{"formula": "the gas-phase dissociative ionization e⁻ + butyrolactone → C4H5O2 (SMILES O=C1[CH]CCO1) + H⁺ + 2 e⁻", "case": "parent molecule: γ-butyrolactone", "xc": "PBE0-D3(BJ)//ωB97X-D3(BJ)", "0 K thermochemical limit for the reaction [eV]": 17.48}
{"formula": "the gas-phase dissociative electron attachment e⁻ + HfCpH3 → HfH3⁻ + Cp", "xc": "r²SCAN-D4//ωB97X-D3(BJ)", "remark": "not checked against measurements; a ground state's spin is unsure", "0 K thermochemical limit for the reaction [eV]": 4.17}
{"formula": "gas-phase EI fragmentation pathway GaH3(OH2) + e⁻ → GaH2(OH2) + H⁺ + 2e⁻", "xc": "CCSD(T)//ωB97X-D3(BJ)", "remark": "not checked against measurements", "0 K thermochemical limit for the reaction [eV]": 17.13}
{"formula": "gas-phase dissociative attachment (e + Ga(O2CH)3 → O2CH⁻ + Ga(O2CH)2)", "xc": "B2GP-PLYP-D3(BJ)//ωB97X-D3(BJ)", "remark": "not checked against measurements", "0 K thermochemical limit for the reaction [eV]": 1.17}
{"formula": "the gas-phase dissociative ionization e⁻ + BiH → Bi⁺ + H + 2 e⁻", "xc": "CCSD(T)//ωB97X-D3(BJ)", "remark": "not checked against measurements; an atom's spin-orbit lowering may be too small", "0 K thermochemical limit for the reaction [eV]": 9.42}
{"formula": "reaction SnF4(CO)(g) + e⁻ → SnF4⁻(g) + CO(g)", "xc": "ωB97M-V//ωB97X-D3(BJ)", "remark": "not checked against measurements", "0 K thermochemical limit for the reaction [eV]": -2.23}
{"formula": "electron-induced cleavage of a free TaCl3(NH2) molecule into neutral TaCl3, the NH2⁺ fragment ion and 2 outgoing electrons", "xc": "PBE0-D3(BJ)//ωB97X-D3(BJ)", "remark": "not checked against measurements; a ground state's spin is unsure", "0 K thermochemical limit for the reaction [eV]": 15.18}
{"formula": "gas-phase ion-pair formation e⁻ + 4-CF3C6H4NH2 → C7H6F2N⁺ (SMILES Nc1ccc([C](F)F)cc1) + F⁻ + e⁻", "case": "parent molecule: 4-(trifluoromethyl)aniline", "xc": "B2GP-PLYP-D3(BJ)//ωB97X-D3(BJ)", "remark": "not checked against measurements", "0 K thermochemical limit for the reaction [eV]": 7.61}
{"formula": "electron-induced cleavage of a free V(SH)2 molecule into neutral V(SH), the SH⁺ fragment ion and 2 outgoing electrons", "xc": "r²SCAN-D4//ωB97X-D3(BJ)", "remark": "not checked against measurements", "0 K thermochemical limit for the reaction [eV]": 13.70}
{"formula": "the gas-phase dissociative ionization e⁻ + GeH3(vinyl) → GeH3⁺ + C2H3 + 2 e⁻", "xc": "CCSD(T)//ωB97X-D3(BJ)", "remark": "not checked against measurements", "0 K thermochemical limit for the reaction [eV]": 11.63}
{"formula": "gas-phase ion-pair formation e⁻ + BH(OiPr) → BH⁻ + OiPr⁺ (rearranged) + e⁻", "xc": "PBE0-D3(BJ)//ωB97X-D3(BJ)", "remark": "not checked against measurements", "0 K thermochemical limit for the reaction [eV]": 10.63}
{"formula": "reaction AsI2(g) + e⁻ → AsI(g) + I⁻(g)", "xc": "CCSD(T)//ωB97X-D3(BJ)", "remark": "not checked against measurements", "0 K thermochemical limit for the reaction [eV]": -1.08}
{"formula": "gas-phase EI fragmentation pathway BCl2I + e⁻ → BCl2 + I⁺ + 2e⁻", "xc": "r²SCAN-D4//ωB97X-D3(BJ)", "remark": "not checked against measurements", "0 K thermochemical limit for the reaction [eV]": 13.67}
{"formula": "gas-phase dissociative electron attachment e⁻ + GaCl2(NEtMe) → GaCl2 + NEtMe⁻", "xc": "B2GP-PLYP-D3(BJ)//ωB97X-D3(BJ)", "remark": "not checked against measurements", "0 K thermochemical limit for the reaction [eV]": 2.66}
{"formula": "gas-phase dissociative electron attachment e⁻ + PO(OMe)2 → P(OMe)2⁻ + O", "xc": "CCSD(T)//ωB97X-D3(BJ)", "remark": "not checked against measurements", "0 K thermochemical limit for the reaction [eV]": 4.77}
{"formula": "O-loss channel forming Te(OH)2⁻ in DEA to gaseous TeO(OH)2", "xc": "CCSD(T)//ωB97X-D3(BJ)", "remark": "not checked against measurements", "0 K thermochemical limit for the reaction [eV]": 3.26}
{"formula": "gas-phase dissociative ionization e⁻ + MoO2Cl2(NMe3) → MoO2Cl(NMe3) + Cl⁺ + 2 e⁻", "xc": "r²SCAN-D4//ωB97X-D3(BJ)", "remark": "not checked against measurements", "0 K thermochemical limit for the reaction [eV]": 16.58}
{"formula": "gas-phase reaction e + CH2(SiCl3)2 → SiCl3CH2⁺ + SiCl3⁻ + e (ion-pair formation, rearranged cation)", "case": "parent molecule: bis(trichlorosilyl)methane", "xc": "CCSD(T)//ωB97X-D3(BJ)", "remark": "not checked against measurements", "0 K thermochemical limit for the reaction [eV]": 9.72}
{"formula": "the gas-phase dissociative electron attachment e⁻ + SnMe(OMe) → Sn(OMe)⁻ + CH3", "xc": "B2GP-PLYP-D3(BJ)//ωB97X-D3(BJ)", "remark": "not checked against measurements", "0 K thermochemical limit for the reaction [eV]": 1.56}
{"formula": "the gas-phase dissociative electron attachment e⁻ + FeOCl → FeO⁻ + Cl", "xc": "r²SCAN-D4//ωB97X-D3(BJ)", "remark": "not checked against measurements; a ground state's spin is unsure", "0 K thermochemical limit for the reaction [eV]": 2.65}
{"formula": "the gas-phase ion-pair formation e⁻ + HOCO → CO2⁺ + H⁻ + e⁻", "case": "parent molecule: hydroxyformyl radical", "xc": "ωB97M-V//ωB97X-D3(BJ)", "remark": "not checked against measurements", "0 K thermochemical limit for the reaction [eV]": 12.88}
{"formula": "H-loss channel forming SiHFBr⁻ in DEA to gaseous SiH2FBr", "xc": "r²SCAN-D4//ωB97X-D3(BJ)", "remark": "not checked against measurements", "0 K thermochemical limit for the reaction [eV]": 1.73}
{"formula": "reaction CF3CHO(g) + e⁻ → CF3⁻(g) + HCO(g)", "case": "parent molecule: trifluoroacetaldehyde", "xc": "r²SCAN-D4//ωB97X-D3(BJ)", "remark": "not checked against measurements", "0 K thermochemical limit for the reaction [eV]": 1.73}
{"formula": "the gas-phase dissociative ionization e⁻ + SiF(NMe2) → SiF⁺ + NMe2 + 2 e⁻", "xc": "B2GP-PLYP-D3(BJ)//ωB97X-D3(BJ)", "remark": "not checked against measurements", "0 K thermochemical limit for the reaction [eV]": 11.51}